* GaBAs2 [#122]: r2SCAN+rVV10 formation energy -0.18 eV/atom
* ScNi4Be8 [#139]: r²SCAN density 4.71 g cm⁻³, signed distance to the hull of all other phases (positive above) 37 meV atom⁻¹, cohesive energy per atom 4.42 eV/atom, density of states at the Fermi energy 0.40 per eV per atom